Computed values

| compound | symmetry | case | theory | remark | result |
|---|---|---|---|---|---|
| a-InZnO (In:Zn = 1:2) | - | O atom (bonded to 3 In and 1 Zn; 3.76 Å from the defect) at interstitial H (charge +1; as a hydroxyl; nearest metals Zn at 2.3 Å, Zn at 2.4 Å, In at 2.5 Å, Zn at 2.5 Å and Zn at 2.6 Å) | DFT (r2SCAN) | such values missed their lab check; a learned potential made the glass | ¹⁷O quadrupole coupling C_Q (eQV_zz/h) 2.77 MHz; EFG asymmetry parameter η 0.62 |
| N_O-H complex near the a-HfO2/a-In3GaZn2O8 interface | - | 2.6 Å into the a-In3GaZn2O8 from interface 1 | hybrid DFT (HSE06) | one site in one model; includes a wider rearrangement of the stack; its depth differs with its charge; the passivant doesn't stay bonded at the defect; a nearby site is lower; a lower state of another sort isn't counted; not checked against measurements | hydrogen binding energy (positive when bound, relative to the free atom) for a charge-conserving reaction at q = +5 3.05 eV; energy required to remove the H atom to a free atom, with the Fermi level at the VBM of amorphous In3GaZn2O8 4.11 eV; binding energy of H relative to a free H atom (positive if bound), Fermi level at midgap of amorphous In3GaZn2O8 3.05 eV |
| SiH2Cl2 on clean TaC(100) | - | 0.78 intact molecules per nm² | r²SCAN+rVV10 | this method missed its lab check; at best metastable, as a reacted form is lower in r2SCAN+rVV10 | adsorption energy (negative if bound) -1.90 eV |
| BN | F-43m | C on N's site next to interstitial H, charge 0, Cs symmetry, local vibrational mode: the 2nd highest of 2, a bend or wag of H across its bond to C | DFT (r2SCAN) | - | harmonic vibrational wavenumber 1765 1/cm; wavenumber ν̃ in the harmonic approximation for ²H on the defect's H site 1384 1/cm; harmonic frequency with ¹³C substituted for ¹²C at the defect C atom 1763 1/cm |
| V_O–2H complex near the Si4O5N2/Si(001) interface | - | 1.5 Å into the a-Si4O5N2 from interface 1 | DFT (r2SCAN) | one site in one model; one charge is only metastable; the passivant doesn't stay bonded at the defect; the same calculation in HSE06 missed its lab check | ε(+2/0) − E_VBM, Si -0.55 eV |
| wolfram (W) | Pm-3n, cubic | substitutional iron atom (Fe_W), lowest-energy inequivalent site | RPBE on r²SCAN geometries | not checked against measurements | heat of solution of Fe from bulk iron 0.42 eV |
| aluminium (Al) | Fm-3m, cubic | Ti_Al-B_i pair, periodic simulation cell of 108 sites | PBEsol on rescaled r²SCAN geometries | not checked against measurements; the interaction reaches far, so further shells and periodic images may matter; only an order of magnitude, with no vibrational entropy | common logarithm of the equilibrium pair formation constant at 100 °C (pairs over the product of unbound solutes, each normalised per host atom, at infinite dilution) 4.8; common logarithm of the equilibrium pair formation constant at 400 °C (pairs over the product of unbound solutes, each normalised per host atom, at infinite dilution) 3.1 |
| structurally distorted (100)-oriented cubic TaN with a bare surface | - | W atom (bonded to 6 C) of intact adsorbed W(CO)6, coverage = 0.65/nm2 | PBEsol ΔSCF on r²SCAN+rVV10 geometries | its lab check passed, but had no case like this; the thin slab distorts; the surface is metastable, as it has a lower form; a lower magnetic state wasn't used; the slab is probably too thin, so it may be 0.4 eV off; its calibration, in a metal, may not carry over; less sure for a transition metal in a compound | BE(W 4f7/2) relative to the Fermi edge with single-line experimental calibration 31.44 eV |